First-principles data

According to DFT-r2SCAN, BaCu3O4 (Cmmm, #65) (-2.25% uniaxial strain along [100], other dimensions held) (remark: doubtful: the run may have ended in a false, metastable or unconverged electronic or spin state) has a density of states within about 0.2 eV of the Fermi level of 0.365 states/eV per atom, a largest spin moment on one atom of 0.011 μB, an energy relative to the unstrained cell of 47.58 meV/atom and a uniaxial stress, positive in tension of -5.016 GPa. At the DFT-r2SCAN level, PbMg7S6Se2 (P3m1, #156) shows a volume of 25 Å³/atom. According to BEEF-vdW, Sb4S3 (R-3m) (-2% biaxial strain in the (0001) plane) (remark: doubtful: it relaxed to a cell whose proportions differ from the given one's by over 8%) has a volume of 30 Å³/atom. At the DFT-PBEsol level, Na2HCl (P4/mmm, #123) shows an onset of strong absorption (10 per μm) of 4.134 eV, a reflectance at 589 nm of 8.059 %, a refractive index at 589 nm of 1.793, an extinction coefficient at 589 nm of 0.000, a refractive index at 193 nm of 1.380 and an extinction coefficient at 193 nm of 0.956.